First-principles data

Q: What does ωB97X-D3(BJ) give for the transition state of the gas-phase oxidative addition RhH(CO)3 + CH3CH2I → RhH(C2H5)I(CO)3 (singlet path)?
A: The length of the C-I bond being cleaved is 2.57 Å, the Mayer bond order of the breaking C–I bond is 0.60, the length of the developing rhodium–carbon bond is 2.64 Å, the Mayer's bond order for the nascent rhodium-carbon bond is 0.32, the length of the developing rhodium–iodine bond is 2.73 Å and the Mayer's bond order for the nascent rhodium-iodine bond is 0.57.